Simulation summary

* aluminium nitride (AlN) in #186, ordered alloy with silicon at a site fraction x = 1/8 on the nitrogen sublattice, wurtzite-type, uncharged Al8N7Si cell in space group P3m1, under pure shear stress along [-12-10] on (10-10), remaining stresses relaxed: HSE06 on r2SCAN geometries (remark: not checked against measurements; earlier instabilities weren't tested) ideal shear strength τ_max (estimated at the strain where the r2SCAN stress peaks) 13.0 GPa
* elemental silicon (Si) in #227, ordered alloy with antimony at a site fraction x = 1/16 on the silicon sublattice, F-43m Si15Sb cell, zero net charge, (111)[11-2] shear deformation with all other strains free to relax: DFT-PBEsol (remark: not checked against measurements; another distortion may set in much earlier; earlier instabilities weren't tested) theoretical shear strength at the first true-stress peak 5.57 GPa, engineering shear strain γ_m corresponding to the stress maximum 31.5 %, relative change in ideal shear strength τ_max vs. the pure host -16.8 %